{"formula": "cubic K₂DyReO₆", "sg": "Fm3̄m, cubic", "case": "(2 1 0) slab", "xc": "r2SCAN meta-GGA", "surface formation energy [J/m2]": 1.0}